First-principles data

crystal	case	functional	remark	energy of the most strongly bound state found (relative to the separated reactants) [eV]
fluorine-passivated β-Ga2O3(010) with 11.6 fluorine atoms per nm²	ligand transfer F* + GeCl4 → Cl* + GeFCl3, which hands Cl to a top Ga atom (originally bonded to 3 F and 2 O), simulation cell with a 1.37 nm² cross-section parallel to the surface	ωB97M-V//r2SCAN+rVV10	not checked against measurements; the surface is metastable, as it has a lower form	-1.33